Computed values

cadmium(II) oxide (CdO) (P6₃/mmc, #194), (0001) surface plane, 9.5 Å film by DFT-LDA -> valence band maximum below the vacuum level 5.61 eV
orthorhombic antiperovskite Sr₃SiO(001) surface, 10.6 Å film by HSE06 hybrid DFT -> valence band maximum below the vacuum level 1.99 eV
Rb₂Cu₂HfTe₄(010) surface (C2/m, #12), 8.3 Å film by DFT (PBEsol) -> valence band maximum below the vacuum level 3.88 eV
ordered Hf₀.₅Zr₀.₅Se₁.₅Te₀.₅ (C2/m, #12), two-dimensional crystal, 1 layer by HSE06+D3 -> valence band maximum below the vacuum level 5.63 eV
PdP2S6 (C2), sheet, 3 layers by v2-sregTM -> valence band maximum below the vacuum level 6.26 eV
Ag2ClBr (Fmm2), (100) surface, 11.2 Å film by HSE06 hybrid DFT -> valence band maximum below the vacuum level 6.97 eV
AgTlO₂(112̄0) surface (R3̄m, #166), 3.4 Å film by r2SCAN+D4 -> valence band maximum below the vacuum level 5.67 eV
La₂STe₂(100) surface (Cmc2₁, #36), 9.0 Å film by DFT (PBEsol) -> valence band maximum below the vacuum level 4.36 eV